Calculated properties

* La on Ti's site in a stack of amorphous HfO2 between TiN(001) electrodes, 0.7 Å from the electrode's outer plane at interface 1, at a site bonded to 5 N + 1 O, 8.6×10¹³ per cm²: HSE06 hybrid DFT (remark: one site in one model) net atomic charge of La from Bader analysis 1.94 e